Computed values

HSE06-D3//r2SCAN+rVV10 gives InMe3 adsorbed on α-cristobalite SiO2(101) with 4.9 F per nm² (coverage 0.61 per nm², intact) (remark: not checked against measurements) an adsorption energy (negative if bound) of -0.49 eV.
LAK on r2SCAN geometries gives a Zn atom (neighbours O at 1.91, 1.96, 1.98 and 2.01 Å; nearest metal Zn at 2.86 Å; 3.26 Å from the defect) at interstitial H (charge 0; as H on metal; nearest metals Ga at 1.8 Å, Ga at 2.5 Å, Zn at 2.7 Å, Zn at 3.1 Å and Zn at 3.3 Å) in a-In–Ga–Zn–O with cation ratio In:Ga:Zn = 1:3:6 (remark: a learned potential made the glass; the isotropic part lacks core polarization; this form is never the stable one in HSE06) an isotropic ⁶⁷Zn hyperfine coupling of -9.1 MHz, a principal ⁶⁷Zn hyperfine value (smallest in size) of -7.6 MHz, a principal ⁶⁷Zn hyperfine value (middle in size) of -9.2 MHz and a principal ⁶⁷Zn hyperfine value (largest in size) of -10.5 MHz.